First-principles data

SnO/MgAl2S4 bilayer / HSE06 with r²SCAN's spin-orbit shift / computed lower sheet's gap: 3.02 eV / computed upper sheet's gap: 3.96 eV
WSi2N4/In2Se3-tet bilayer / HSE06 with r²SCAN's spin-orbit shift / computed lower sheet's gap: 1.50 eV / computed upper sheet's gap: 2.73 eV
MgBr2 on phosphorene / HSE06 with r²SCAN's spin-orbit shift / computed lower sheet's gap: 1.55 eV / computed upper sheet's gap: 5.90 eV
WTe2/PtS2 bilayer / HSE06 with r²SCAN's spin-orbit shift / computed lower sheet's gap: 2.62 eV / computed upper sheet's gap: 1.14 eV